Calculated properties

Crystal	Space group	System	Method	Calculated maximum bandgap in the neighbourhood of the Fermi energy [eV]	Calculated energy separation between the highest filled and lowest empty states [eV]
WMoO$_6$	P4mm	W-site Ta (TaW), site fraction 1/4	DFT (PBEsol)	0.498	0.000